DFT results

La12PdAuIn4 [P-62m] was studied in HISS (remark: doubtful: the cell and its end members may not have kept one structure), where its energy of mixing from La6PdIn2 and La6AuIn2 in the P-62m structure equals -4.304 meV/atom.